{"formula": "Ni2AuSn4", "sg": "R-3m", "case": "As at the Au position, sublattice concentration 1/4", "xc": "HSE06", "density of states within about 0.4 eV of the Fermi level [states/eV per atom]": 0.303}
{"formula": "(1 1 0)-oriented NiAu2Sn4 surface", "sg": "C2/m", "case": "slab thickness = 7.7 Å", "xc": "GGA-PBEsol", "work function [eV]": 4.36}
{"formula": "Sc8As3PSb4", "sg": "I4/mmm", "xc": "HSE06", "formation energy [eV/atom]": -1.30}
{"formula": "(10-10)-oriented SrMgPd2 surface", "sg": "R-3m", "case": "slab thickness = 7.8 Å", "xc": "BEEF-vdW", "work function [eV]": 3.38}
{"formula": "LiP", "sg": "P2_1/c", "case": "Te at the P position (4-fold site), sublattice concentration 1/32", "xc": "GGA-PBEsol", "remark": "doubtful", "calculated widest gap near the Fermi level [eV]": 0.236}
{"formula": "Ca4BiTe2Br", "sg": "Cccm", "xc": "TM", "remark": "doubtful: it includes the strain energy of another functional's geometry", "formation energy [eV/atom]": -1.52}
{"formula": "TaSi4C5", "sg": "P3m1", "case": "Sb at the Ta position, sublattice concentration 1/4", "xc": "SCAN", "density of states within about 0.4 eV of the Fermi level [states/eV per atom]": 0.184}
{"formula": "LiInI4O12", "sg": "P-1", "case": "freestanding sheet, 1L nanosheet", "xc": "optB88-vdW", "electron affinity [eV]": 3.96}
{"formula": "GdYSc2O6", "sg": "Pmn2_1", "xc": "HISS", "bulk modulus [GPa]": 186}
{"formula": "Mn2AuN", "sg": "R-3m", "xc": "GGA-PBEsol", "longitudinal speed of sound in a polycrystal [km/s]": 5.318, "transverse speed of sound in a polycrystal [km/s]": 2.713, "elastic Debye temperature [K]": 402.0}
{"formula": "(1 0 0)-oriented Ba2Bi surface", "sg": "I4/mmm", "case": "slab thickness = 10.4 Å", "xc": "r²SCAN", "density of states within about 0.2 eV of the Fermi level [states/eV per atom]": 0.567}
{"formula": "WAlN2", "sg": "P3m1", "case": "(11-20) surface, 7.5 Å film", "xc": "GGA-PBEsol", "work function [eV]": 3.83}
{"formula": "Mo6SbAs", "sg": "Pm-3", "xc": "rSCAN", "formation energy [eV/atom]": 0.06}
{"formula": "MgGa2SiN4", "sg": "I-42m", "case": "Cd at the Ga position, sublattice concentration 1/10", "xc": "HSE06", "calculated widest gap near the Fermi level [eV]": 3.259, "net spin moment of the cell [μB]": 1, "largest spin moment on one atom [μB]": 0.149}
{"formula": "ReOCl4", "sg": "I4", "case": "S substituting for O, 1 in 5", "xc": "r2SCAN+rVV10", "mean distance from the doped site to its nearest neighbour [Å]": 2.051, "change in volume per atom [%]": 6.758}
{"formula": "(1 0 0)-oriented AuSn3Sb surface", "sg": "P2_1/c", "case": "slab thickness = 9.6 Å", "xc": "MS-B86bl", "density of states within about 0.2 eV of the Fermi level [states/eV per atom]": 0.486}
{"formula": "In3Al2N2P3", "sg": "Imm2", "case": "(010) surface, 7.7 Å film", "xc": "HSE06", "mean distance to the nearest neighbour [Å]": 2.215, "distance between the film's outermost nuclei [Å]": 7.068, "shortest distance between two atoms [Å]": 1.943}
{"formula": "Pd2Ga2Al", "sg": "P-3m1", "xc": "PET-OMat-S (machine-learned potential)", "lowest optical phonon at the zone centre (negative if imaginary) [cm⁻¹]": 99.78}
{"formula": "Cr2Rh9Co", "sg": "P4/mmm", "case": "Mn substituting for Co, 1 in 4", "xc": "r²SCAN", "substitution energy [eV]": -1.23}
{"formula": "YbCuSb", "sg": "Cmc2_1", "case": "Sn at the Sb position, sublattice concentration 1/8", "xc": "BEEF-vdW", "remark": "doubtful: it includes the strain energy of another functional's geometry", "substitution energy [eV]": 0.58}
{"formula": "In7N2P2Sb3", "sg": "R3m", "xc": "HSE06", "density of states within about 0.4 eV of the Fermi level [states/eV per atom]": 0.096}
{"formula": "(11-20)-oriented CsNiBr3 surface", "sg": "P6_3/mmc", "case": "slab thickness = 14.8 Å", "xc": "LDA", "ionization potential [eV]": 5.12}
{"formula": "MoSi2", "case": "(101) thin film, film thickness ~12 Å", "xc": "TM", "density of states within about 0.2 eV of the Fermi level [states/eV per atom]": 0.437}
{"formula": "D022 TaAl3", "sg": "I4/mmm", "case": "Au at the Al position (site 1 of 2), sublattice concentration 1/27", "xc": "r2SCAN+SOC", "substitution energy [eV]": 0.63}